Compound  Symmetry  Case  Method  Remark  Phonon frequency at 50% cumulative lattice thermal conductivity [THz]  Phonon MFP at 50% thermal conductivity accumulation [nm]
sapphire (Al2O3)  -  O vacancy, charge +2, no free-carrier scattering, 1e20 defects/cm³, 300 K, relaxation-time approximation  r2SCAN + T-matrix and Boltzmann transport  this method missed its lab check on dopants that give free carriers; the defect's scattering is probably a little low; a lower structure may have been missed; this charge state may not be the stable one  4.4  60
rock-salt MgO  -  C incorporated on the Mg sublattice (C_Mg), charge +2, C relaxed off the site, no free-carrier scattering, 1e20 defects/cm³, 300 K, relaxation-time approximation  PBEsol (partly with r2SCAN force constants) + T-matrix and Boltzmann transport  the same calculation in r2SCAN missed its lab check on dopants that give free carriers; the defect's scattering is probably a little low  4.9  27
4H-SiC  P63mc  Sc on C's site, 4H polytype, hexagonal (h) C site, charge +1, Sc relaxed off the site, like an interstitial beside a vacancy, no free-carrier scattering, 1e20 defects/cm³, 300 K, relaxation-time approximation  HSE06 (partly with r2SCAN force constants) + T-matrix and Boltzmann transport  the same calculation in r2SCAN missed its lab check on dopants that give free carriers; the defect's scattering is probably a little low; from a small supercell, whose images affect the defect strongly  2.4  2000
wurtzite AlN  P63mc  Ta on Al's site, neutral, 2 unpaired electrons, 1e20 defects/cm³, 300 K, relaxation-time approximation  HSE06 (partly with r2SCAN force constants) + T-matrix and Boltzmann transport  the same calculation in r2SCAN missed its lab check; leaves out scattering by the defect's spin or reorientation  7.0  42
BN  F-43m  C on N's site, charge -1, no free-carrier scattering, 1e20 defects/cm³, 300 K, relaxation-time approximation  HSE06 (partly with r2SCAN force constants) + T-matrix and Boltzmann transport  the same calculation in r2SCAN missed its lab check on dopants that give free carriers; the defect's scattering is probably a little low  11  330
α-Ga2O3  R-3c  Sn incorporated on the Ga sublattice (Sn_Ga), charge +1, no free-carrier scattering, 1e20 defects/cm³, 300 K, relaxation-time approximation  r2SCAN + T-matrix and Boltzmann transport  this method missed its lab check on dopants that give free carriers; the defect's scattering is probably a little low  2.6  68
rutile GeO2  P42/mnm  Sb incorporated on the Ge sublattice (Sb_Ge), charge +1, no free-carrier scattering, 1e20 defects/cm³, 300 K, relaxation-time approximation  r2SCAN + T-matrix and Boltzmann transport  this method missed its lab check on dopants that give free carriers; the defect's scattering is probably a little low  3.9  71
cubic C  Fd-3m  substitutional Sb (Sb_C), charge +1, no free-carrier scattering, 1e20 defects/cm³, 300 K, relaxation-time approximation  r2SCAN + T-matrix and Boltzmann transport  this method missed its lab check on dopants that give free carriers  13  110
3C-GaP  -  Cu incorporated on the Ga sublattice (Cu_Ga), charge -2, no free-carrier scattering, 1e20 defects/cm³, 300 K, relaxation-time approximation  r2SCAN + T-matrix and Boltzmann transport  this method missed its lab check on dopants that give free carriers; the defect's scattering is probably a little low; the change in the bonds probably reaches beyond the atoms calculated  2.0  740
zinc-blende GaAs  -  F interstitial defect (F_i), charge -1, no free-carrier scattering, 1e20 defects/cm³, 300 K, relaxation-time approximation  PBEsol (partly with r2SCAN force constants) + T-matrix and Boltzmann transport  the same calculation in r2SCAN missed its lab check on dopants that give free carriers; the defect's scattering is probably a little low  1.6  110
bixbyite In2O3  Ia-3  Fe on In's site, S6-symmetric In site, neutral, 5 unpaired electrons, 1e20 defects/cm³, 300 K, relaxation-time approximation  PBEsol (partly with r2SCAN force constants) + T-matrix and Boltzmann transport  the same calculation in r2SCAN missed its lab check; leaves out scattering by the defect's spin or reorientation  1.5  120
ZnInGaO4  R3m  As on Ga's site, ordered model, charge +2, no free-carrier scattering, 1e20 defects/cm³, 300 K, relaxation-time approximation  PBEsol (partly with r2SCAN force constants) + T-matrix and Boltzmann transport  the same calculation in r2SCAN missed its lab check on dopants that give free carriers; the defect's scattering is probably a little low; the real, disordered material conducts heat much less well  1.5  220
c-Si  -  vanadium interstitial defect, charge +2, 3 unpaired electrons, no free-carrier scattering, 1e20 defects/cm³, 300 K, relaxation-time approximation  r2SCAN + T-matrix and Boltzmann transport  this method missed its lab check on dopants that give free carriers; leaves out scattering by the defect's spin or reorientation  1.7  1100
cassiterite (SnO2)  -  Fe interstitial defect (Fe_i), charge +3, 5 unpaired electrons, no free-carrier scattering, 1e20 defects/cm³, 300 K, relaxation-time approximation  r2SCAN + T-matrix and Boltzmann transport  this method missed its lab check on dopants that give free carriers; the defect's scattering is probably a little low; leaves out scattering by the defect's spin or reorientation  2.2  82
zinc-blende AlAs  -  Fe interstitial defect (Fe_i), neutral, 2 unpaired electrons, 1e20 defects/cm³, 300 K, relaxation-time approximation  PBEsol (partly with r2SCAN force constants) + T-matrix and Boltzmann transport  the same calculation in r2SCAN missed its lab check; leaves out scattering by the defect's spin or reorientation  1.6  310
zinc-blende Ge0.5Si0.5  -  N incorporated on the Ge sublattice (N_Ge), ordered model, neutral, 1 unpaired electron, N relaxed off the site, 1e20 defects/cm³, 300 K, relaxation-time approximation  HSE06 (partly with r2SCAN force constants) + T-matrix and Boltzmann transport  the same calculation in r2SCAN missed its lab check; leaves out scattering by the defect's spin or reorientation; from a small supercell, whose images affect the defect strongly; the real, disordered material conducts heat much less well  1.4  1000